[HISS] 4H-SiC, Ru incorporated on the Si sublattice (Ru_Si), Si(h) site, total magnetization 1 μ_B (q = +1) and 0 μ_B (q = 0) (remark: such values missed their lab check): 0 K emission peak width (FWHM) for capture of a CBM electron by the +1 charge state = 0.36 eV, photoluminescence linewidth at 0 K for recombination of a valence-band hole with the defect in charge state 0 = 0.36 eV
[r2SCAN] HfZrO4 in Pc, Ge on Hf's site, net spin 0 μB at charge 0 and 1 μB at charge -1 (remark: one charge is never the lowest (negative U); one vibration describes it poorly; the host also self-traps holes; such values missed their lab check): photoluminescence linewidth at 0 K for recombination of a valence-band hole with the defect in charge state -1 = 0.46 eV
[HSE06] alpha-Al2O3 in R-3c, interstitial Ta, net spin 1 μB at charge +2 and 2 μB at charge +1 (remark: one charge is never the lowest (negative U); such values missed their lab check): 0 K emission peak width (FWHM) for capture of a CBM electron by the +2 charge state = 0.75 eV, photoluminescence linewidth at 0 K for recombination of a valence-band hole with the defect in charge state +1 = 0.74 eV
[HISS] monoclinic HfO2 in P21/c, Ba on Hf's site next to Ta on Hf's site, net spin 0 μB at charge -1 and 1 μB at charge -2 (remark: the host also self-traps holes; such values missed their lab check): photoluminescence linewidth at 0 K for recombination of a valence-band hole with the defect in charge state -2 = 0.51 eV
[HISS] monoclinic ZrO2 in P21/c, Mn on Zr's site, net spin 4 μB at charge -1 and 5 μB at charge -2 (remark: the host also self-traps holes; such values missed their lab check): photoluminescence linewidth at 0 K for recombination of a valence-band hole with the defect in charge state -2 = 0.54 eV
[DD-r2SCAN] diamond cubic Si in Fd-3m, Sb on Si's site next to interstitial Si, net spin 1 μB at charge +2 and 0 μB at charge +1 (remark: it has rearranged away from the named sites; the pair isn't bound at some charges; such values missed their lab check): 0 K emission peak width (FWHM) for capture of a CBM electron by the +2 charge state = 0.12 eV
[HSE06] 3C-GaP, Ga-on-P antisite defect (Ga_P), spin state with total moment 1 μB for defect charge -1 and 0 μB for defect charge -2 (remark: such values missed their lab check): 0 K emission peak width (FWHM) for capture of a CBM electron by the -1 charge state = 0.20 eV, photoluminescence linewidth at 0 K for recombination of a valence-band hole with the defect in charge state -2 = 0.17 eV
[HISS] beta-Si3N4, N vacancy paired with C incorporated on the Si sublattice (V_N–C_Si), N sublattice position coordinated by 3 Si atoms, mean separation 1.74 Å, total spin magnetization 1 μB (charge state -2), 0 μB (charge state -3), metastable state of the -2 defect (remark: it has rearranged away from the named sites; the same atoms are lower as another defect; such values missed their lab check): 0 K emission peak width (FWHM) for capture of a CBM electron by the -2 charge state = 0.55 eV, photoluminescence linewidth at 0 K for recombination of a valence-band hole with the defect in charge state -3 = 0.75 eV
[r2SCAN] wurtzite AlN in P63mc, Na incorporated on the Al sublattice (Na_Al), net spin moment: 2 μB for charge 0, 1 μB for charge -1, metastable defect configuration for charge -1 (remark: such values missed their lab check): 0 K emission peak width (FWHM) for capture of a CBM electron by the 0 charge state = 0.41 eV, photoluminescence linewidth at 0 K for recombination of a valence-band hole with the defect in charge state -1 = 0.40 eV
[r2SCAN] wurtzite GaN in P63mc, Cd incorporated on the Ga sublattice paired with Cd incorporated on the Ga sublattice (Cd_Ga–Cd_Ga), spin state with total moment 2 μB for defect charge 0 and 1 μB for defect charge -1 (remark: such values missed their lab check): 0 K emission peak width (FWHM) for capture of a CBM electron by the 0 charge state = 0.28 eV
[HISS] InGaZnO4 in P2/m, Al on Zn's site next to a vacancy of Ga, with its cations ordered, net spin 1 μB at charge -1 and 0 μB at charge -2 (remark: one charge is never the lowest (negative U); the same atoms are lower as another defect; such values missed their lab check): photoluminescence linewidth at 0 K for recombination of a valence-band hole with the defect in charge state -2 = 0.49 eV
[HISS] zinc-blende GaAs in F-43m, Zn on Ga's site next to a vacancy of Ga, net spin 1 μB at charge -1 and 0 μB at charge -2 (remark: the same atoms are lower as another defect; the spin is unsure; the pair isn't bound at some charges; such values missed their lab check): 0 K emission peak width (FWHM) for capture of a CBM electron by the -1 charge state = 0.17 eV, photoluminescence linewidth at 0 K for recombination of a valence-band hole with the defect in charge state -2 = 0.11 eV